## Ce3PdPt2InSn2 in Amm2
r2SCAN results
mean net atomic charge of Ce from Bader analysis: 1.48 e
mean net atomic charge of Pd from Bader analysis: -1.03 e
mean net atomic charge of Pt from Bader analysis: -1.58 e
mean net atomic charge of In from Bader analysis: 0.02 e
mean net atomic charge of Sn from Bader analysis: -0.14 e

## Sr4Fe3InO12 in Im-3m
r²SCAN+U results
mean net atomic charge of Sr from Bader analysis: 1.64 e
mean net atomic charge of Fe from Bader analysis: 1.98 e
mean net atomic charge of In from Bader analysis: 2.01 e
mean net atomic charge of O from Bader analysis: -1.21 e